First-principles data

Calculations on the (100) surface of NbWO4 [Cmmm] (7.0 Å film) with PET-MAD-S 1.6 (machine-learned potential) yield a surface formation energy of 1.82 J/m². Calculations on the (001) facet of NaCl-type indium monotelluride (9.2 Å thick film) with DFT (PBEsol) (remark: doubtful) yield a surface formation energy of 0.29 J/m². With DFT (PBEsol), we obtain for a (001) slab of Co₃Pd₂ (roughly 8 Å in thickness, a {210} face of the cubic parent, outermost palladium substituted with nickel) a total magnetic moment per atom of 1.30 μB/atom. Calculations on the point defect Sn_Cd in Na₂CdPb [F4̄3m, #216] (sublattice concentration 1/8) with DFT (PBEsol) yield a mean density of states in a window of roughly ±0.4 eV centred on E_F of 0.278 states/eV per atom. With PET-OMat-S (machine-learned potential), we obtain for the neutral point defect Sb_P in ordered AlP₀.₂₅As₀.₂₅Sb₀.₅ [P1, #1] (32-atom simulation cell, with respect to the elemental phases) a defect formation energy of 0.70 eV. With DFT (PBEsol), we obtain for Nb₂CN [P3m1, #156] a lattice constant a of 3.252 angstrom, a cell parameter along the c axis of 5.793 angstrom, a theoretical density of 6.630 g/cm³, an average nearest-neighbor distance of 2.013 angstrom and a shortest interatomic distance d_min of 2.009 angstrom. Calculations on a neutral Xe interstitial in In3GaS6 [R3] (30-atom cell, from the pure elements) with DFT (PBEsol) (remark: doubtful: the cells may differ in a second way, such as a distortion that only some of them made, so their differences needn't come from the stated change) yield a defect formation energy of 3.31 eV. Calculations on N substituting for S in wurtzite ZnS [P63mc] (1 in 18) with PBEsol+D3(BJ) (remark: doubtful: it includes the strain energy of another functional's geometry) yield a ΔE_sub of 2.64 eV. Calculations on the (112̄0) facet of ordered Hg₀.₅Mg₀.₅Se₀.₅Te₀.₅ [R3m, #160] (11.2 Å thick film) with r²SCAN+D4 (remark: doubtful: it includes the strain energy of another functional's geometry) yield a surface formation energy of 0.34 J/m². Calculations on the neutral point defect Bᵢ in boron nitride [P6̄m2, #187] (in-plane strain: -3% biaxial, plane: (0001), cell size: 36 atoms, μ_B at the B-rich limit) with PET-OMat-S (machine-learned potential) (remark: doubtful: it includes the strain energy of another functional's geometry) yield a defect formation energy of 5.97 eV. Calculations on CaZrTa2O8 [C2] with HSE06@PBE yield a computed largest spacing between adjacent energy levels near the Fermi level of 5.511 eV and a computed energy gap between occupied and unoccupied states of 5.511 eV. With DFT-LDA, we obtain for the (001) facet of cubic CsO₄Cl (8.1 Å thick film) a CBM depth below vacuum of 1.80 eV. Calculations on the (110) surface of Cs2SnBr2I4 [Imm2] (6.6 Å film) with DFT (PBEsol) yield a valence band maximum below the vacuum level of 5.72 eV. With HSE06@PBE, we obtain for a free-standing 2D crystal of gallium(II) sulfide [R3m, #160] (layer count 3) a valence band maximum below the vacuum level of 6.27 eV. Experimentally, GaS (P63/mmc) has an ionisation energy of 6.5 eV. Calculations on hcp Ag [P63/mmc] with SCC-DFTB (tight binding) yield a mean density of states in a window of roughly ±0.2 eV centred on E_F of 0.354 states/eV per atom and a mean Fermi velocity ⟨v_F⟩ of 10.76 10⁵ m/s. With DFT-LDA, we obtain for the neutral point defect P_Hg in HgP₄ [P2₁/c, #14] (periodic cell with 40 atoms) a total spin magnetic moment of the cell of 0.924 μ_B and a maximum spin magnetic moment on a single atom of 0.368 μ_B.